DFT results

Q: What does r2SCAN+U give for NiMnCrO4 (space group C2/c, monoclinic)?
A: The computed minimum direct energy gap is 1.07 eV.

Q: What does HSE06 give for CsRb2Bi (space group P63mc, hexagonal)?
A: The computed minimum direct energy gap is 0.50 eV.

Task: estimate the HSE06 result for RhSbSe (space group P213).
Answer: computed minimum direct energy gap 1.54 eV

Q: What does r2SCAN+rVV10 give for LaBi2Te2F2 (space group R-3m, rhombohedral)?
A: The computed minimum direct energy gap is 0.40 eV.

Q: What does HSE06 give for RbScSe2 (space group P63/mmc)?
A: The computed minimum direct energy gap is 3.14 eV.

Q: What does HSE06 give for LiAsTeS (space group Cm)?
A: The computed minimum direct energy gap is 0.51 eV.

Task: estimate the HSE06 result for LiMnP (space group P4/nmm).
Answer: computed minimum direct energy gap 2.01 eV

Q: What does HSE06 give for YAgTe2 (space group Fd-3m, cubic)?
A: The computed minimum direct energy gap is 1.93 eV.

Task: estimate the HSE06 result for NaP2N3F2 (space group P3, trigonal).
Answer: computed minimum direct energy gap 6.20 eV, mass density 2.61 g/cm3 and ΔE vs. competing phases 63 meV atom⁻¹

Task: estimate the HSE06 result for BaGeN2 (space group Cmce, orthorhombic).
Answer: computed minimum direct energy gap 3.47 eV

Task: estimate the r2SCAN+U+rVV10 result for Ca4CoO5 (space group R-3m, rhombohedral).
Answer: computed minimum direct energy gap 3.26 eV

Task: estimate the HSE06 result for HfZr2I6 (space group P21/m, monoclinic).
Answer: computed minimum direct energy gap 0.75 eV